Simulation summary

We ran hybrid DFT (HSE06) on Ni on Al's site in Al8SbAs7 (space group F-43m) (an ordered alloy, on the 16e site with 3 As + 1 Sb neighbours at a mean 2.49 Å) (remark: this method missed its lab check on levels) and found that its ZPL of the conduction-band-to-defect transition (initial charge state 0) is 1.17 eV, its relaxation energy E_rel (electron capture, initial charge 0) is 0.15 eV, its ⟨ħω⟩ (e⁻ capture, initial q = 0) is 35 meV, its lower bound to the Huang-Rhys S factor for electron capture at a centre in charge state 0 is 4.2, its classical ΔEb for nonradiative electron capture at charge 0 is 1.77 eV and its emission peak energy for radiative electron capture in charge state 0 is 1.03 eV.
We ran DFT (r2SCAN) on the 60 Zn atoms in amorphous Ga-Zn oxide (Ga:Zn = 1:5) (defect-free, quenched sample 6) (remark: not checked against measurements; a learned potential made the glass) and found that its average initial-state Zn 1s binding energy shift of the 55 atoms coordinated by 4 O, relative to the average over all Zn atoms is 0.02 eV and its average initial-state Zn 1s binding energy shift of the 5 atoms coordinated by 5 O, relative to the average over all Zn atoms is -0.16 eV.